First-principles data

[DFT-r2SCAN] MgGaAlSeSTe₂ [No. 1], +0.5% (010) biaxial strain (remark: doubtful: two programs disagree under PBEsol): shortest Ga nearest-neighbour distance = 2.326 angstrom
[DFT-r2SCAN] CaGaAlSe₂S₂ [No. 4], -1.6% (010) biaxial strain (remark: doubtful: two programs disagree under PBEsol): shortest Ga nearest-neighbour distance = 2.270 angstrom
[DFT-r2SCAN] Ga₂SeTe₂ [No. 9]: shortest Ga nearest-neighbour distance = 2.353 angstrom, distance from gallium to the furthest atom in its first coordination sphere = 2.691 angstrom
[DFT-r2SCAN] GaIn3As4 [P2/m]: shortest Ga nearest-neighbour distance = 2.718 angstrom, distance from gallium to the furthest atom in its first coordination sphere = 2.758 angstrom